Computed values

Crystal	Symmetry	Method	Result
Ta2Rh2GaSb	I-42d	r2SCAN	minimum tantalum–rhodium bond distance d_min 2.57 Å; minimum rhodium–gallium bond distance d_min 2.61 Å; minimum rhodium–antimony bond distance d_min 2.63 Å
ZrPd₁₅Sn₄	P4/mmm	r2SCAN	mean interband ε″ (800–2500 nm) 45